Formula, System, Theory, Remark, Segregation energy from a substitutional site in bulk Al (negative if bound) (most stable site) [eV]
Si at the Σ11 (332)[1-10] symmetric tilt grain boundary of fcc Al, 1 solute atom per 1.12 nm², GGA-PBEsol, the same calculation in r2SCAN missed its lab check, -0.25